Ba$_3$NiO$_4$ (space group R$\bar{3}$) / r2SCAN+U / formation energy per atom -2.40 eV atom⁻¹
Zr$_2$Br$_3$Cl$_3$ (space group P$\bar{6}$2m) / r2SCAN+rVV10 shifted to the HSE06 gap / index of refraction at 589 nm 1.61
Co2Ni5Pt2 (space group C2/m) / DFT-r2SCAN / η$_Q$(Co) 0.47 / electric field gradient V$_{zz}$ at Pt 4.42 ×10²¹ V/m² / η$_Q$(Pt) 0.33
Fe$_2$NiPt$_3$ (space group Cmmm) / r2SCAN with spin–orbit coupling / magnetocrystalline anisotropy coefficient 0.88 MJ/m³ / E$_{MAE}$ 0.15 meV per magnetic atom / magnetocrystalline anisotropy field μ₀H_A 1.8 T / dimensionless magnetic hardness (κ) 0.84 / upper bound on (BH)_max 311 kJ/m³
Mg$_3$WIr$_4$ (space group P4/mmm), 193Ir Mössbauer effect / DFT-r2SCAN / Ir quadrupole splitting 0.37 mm/s / electric field gradient V$_{zz}$ at Ir 2.38 ×10²¹ V/m² / η$_Q$(Ir) 0.28
zinc-blende GeSi, substitutional barium impurity at the germanium site / DD-RSH-CAM / acceptor ionization energy (0/-1) 0.37 eV / (0/-1) acceptor level below the conduction band 0.64 eV
LiY$_3$Si$_2$O$_8$F$_2$ (space group C2/c), mobile holes (h⁺) / HSE06 with spin–orbit coupling (remark: The holes are so heavy that they may hop rather than move in bands, which the calculation assumes) / S at carrier concentration 1e+21 cm⁻³ and T = 300 K 145 uV/K
Nb$_6$MnRu (space group I4/mmm) / DFT-r2SCAN / Néel temperature 494 K / MFA critical temperature T$_c$ 605 K / Θ$_{CW}$ 333 K / energy span of the magnon dispersion 323 meV / maximum spin wave speed c$_{max}$ 74 km s⁻¹ / velocity of the slowest spin waves 46 km s⁻¹
NbV2Co9 (space group P4/mmm) / r2SCAN with spin–orbit coupling / magnetocrystalline anisotropy coefficient -0.45 MJ/m³ / E$_{MAE}$ -0.035 meV per magnetic atom
LaPtCuAl$_5$ (space group Imm2) / DFT-r2SCAN / η$_Q$(Cu) 0.09
rhombohedral LaAlO3 (space group R-3c), N on O's site next to interstitial H / DFT-HSE06 / metastable (+4/+3) transition level above the valence band 1.08 eV / metastable (+4/+3) transition level below the conduction band 4.38 eV / metastable (+1/0) donor level above the valence band 1.01 eV / metastable donor ionization energy (+1/0) 4.46 eV
hexagonal antiperovskite Ba$_3$SbN, substitutional lanthanum impurity at the barium site, in the growth that favours it most / r2SCAN+rVV10 with HSE06 band edges (remark: further charges may be stable) / formation energy with the Fermi level at midgap -0.09 eV
Al$_2$AsP (space group P$\bar{4}$m2) / DFT-r2SCAN / root-mean-square displacement of aluminum along the c axis at 298 K 0.086 Å / 298 K rms displacement ⟨u_⊥c²⟩^(1/2) of aluminum atoms 0.086 Å / root-mean-square displacement of arsenic along the c axis at 298 K 0.080 Å / 298 K rms displacement ⟨u_⊥c²⟩^(1/2) of arsenic atoms 0.081 Å / root-mean-square displacement of phosphorus along the c axis at 298 K 0.081 Å / 298 K rms displacement ⟨u_⊥c²⟩^(1/2) of phosphorus atoms 0.080 Å
MgMnSbO$_6$ (space group P$\bar{3}$1c) / r2SCAN+U / B/G ratio 4.07 / transverse sound velocity 2.58 km s⁻¹
Cu$_2$GaAlSe$_4$ (space group I$\bar{4}$2m), antisite copper on the gallium sublattice / DFT-HSE06 / (-1/-2) double acceptor level above the valence band 0.71 eV / (-1/-2) double acceptor level below the conduction band 0.65 eV
VFeRuAl (space group F$\bar{4}$3m), mobile holes (h⁺) / HSE06 with spin–orbit coupling / maximum PF/τ at 300 K 9.4 ×10¹⁰ W/(m K² s) / maximum PF/τ at 600 K 34 ×10¹⁰ W/(m K² s) / maximum PF/τ at 900 K 70 ×10¹⁰ W/(m K² s)
C$_7$H$_7$MnN$_7$O (space group Cc) / r2SCAN with spin–orbit coupling / magnetocrystalline anisotropy coefficient 0.019 MJ/m³ / E$_{MAE}$ 0.029 meV per magnetic atom
MgMnN2 (space group R-3m) / r2SCAN with spin–orbit coupling / magnetocrystalline anisotropy coefficient 0.069 MJ/m³ / E$_{MAE}$ 0.016 meV per magnetic atom
Na$_5$Hf$_2$F$_{13}$ (space group C2/m), antisite sodium on the hafnium sublattice, in the growth that favours it most / r2SCAN with HSE06 band edges / formation energy at the VBM for charge state 0 4.20 eV / formation energy at the VBM for charge state -2 10.20 eV / formation energy at the VBM for charge state -3 14.40 eV
Ba$_2$LaNbO$_6$ (space group C2/m), oxygen monovacancy, site 4i at 0.27 0 0.2 / DFT-HSE06 (remark: further charges may be stable) / donor ionization energy (+1/0) 0.27 eV
V$_6$Cr$_5$Ni (space group Immm) / r2SCAN with spin–orbit coupling / magnetocrystalline anisotropy coefficient 0.036 MJ/m³ / E$_{MAE}$ 0.0031 meV per magnetic atom
La3ONS2 (space group C2/m), S on O's site, in the growth that favours it most / r2SCAN with HSE06 band edges / formation energy at the VBM for charge state +1 0.62 eV / formation energy at the VBM for charge state 0 1.18 eV
LuTaO$_4$ (space group I4$_1$/a), antisite tantalum on the lutetium sublattice / r2SCAN with HSE06 band edges (remark: further charges may be stable) / (+2/+1) double donor level below the conduction band 1.56 eV
Sc$_2$Hf$_2$Co$_3$ (space group R$\bar{3}$m) / DFT-r2SCAN / MFA critical temperature T$_c$ 327 K / Θ$_{CW}$ 141 K / energy span of the magnon dispersion 407 meV / maximum spin wave speed c$_{max}$ 67 km s⁻¹ / velocity of the slowest spin waves 21 km s⁻¹